DFT results

tetragonal Ti<sub>2</sub>CaSrO<sub>6</sub> (space group I-42m)
functional: DFT (PBEsol)
theoretical widest gap near the Fermi level: 2.196 eV
theoretical gap between filled and empty levels: 2.196 eV